formula	space group	case	theory	remark	result	measured
LaNiSiN	P4/nmm	neutral vacancy on the lanthanum sublattice (VLa), 32 atoms/cell	r2SCAN+rVV10	-	density of states within about 0.4 eV of the Fermi level 0.420 states/eV per atom	-
SrLa$_{3}$Au$_{4}$	P4/mmm	neutral vacancy on the lanthanum sublattice (VLa) (site 1 of 3), 32 atoms/cell	DFT-r2SCAN	-	mean outward shift of the defect site's first shell of neighbours 0.236 Å; largest shift of a host atom 0.300 Å	-
Ni$_{3}$Al$_{8}$	C2/m	gold-on-nickel substitution (AuNi) (next to 12 Al), substitution level 1/9	DFT (LDA)	doubtful: it includes the strain energy of another functional's geometry	substitution energy 0.59 eV	-
β-tungsten	-	substitutional hafnium (HfW) (12-fold site), substitution level 1/32	DFT-r2SCAN	-	density of states within about 0.4 eV of the Fermi level 0.436 states/eV per atom	-
TiMo$_{8}$	I4/mmm	neutral hydrogen interstitial defect ($\mathrm{H_{i}}$), in the titanium-rich limit, using a cell of 27 atoms	r2SCAN+rVV10	-	formation energy 0.00 eV	-
(10-11) omega-phase titanium surface	-	thickness t = 20.5 Å	DFT-PBEsol	-	work function 4.05 eV	Ti (P63/mmc): work function = 4.33 eV (approximate)
pyrite-type stannic oxide	-	zinc-on-tin substitution (ZnSn), substitution level 1/16	optB88-vdW+U	-	net spin moment of the cell 2 μB; largest spin moment on one atom 0.157 μB	-
SrRh6Ge3Si	P-6m2	-	r2SCAN+D3(BJ)-ATM	-	density of states within about 0.4 eV of the Fermi level 0.379 states/eV per atom	-